According to r2SCAN+rVV10, a surface Ru atom (bonded to H and 9 Ru, and to C of the adsorbate; level with the adsorbate-free surface's top heavy atom) beside intact adsorbed CpH on bare Ru(0001) (coverage 0.99 per nm²) has a ruthenium–hydrogen bond length of 1.95 Å, a minimum bond distance r_min(Ru–Ru) of 2.57 Å, a Ru-Ru bond length (max) of 2.73 Å and a ruthenium–carbon bond distance to the adsorbate of 2.60 Å.